DFT results

trigonal Mn-Fe-Pd-Ni compound MnFePdNi [No. 156] by GGA-PBEsol (remark: doubtful) → formation energy 0.1 eV/atom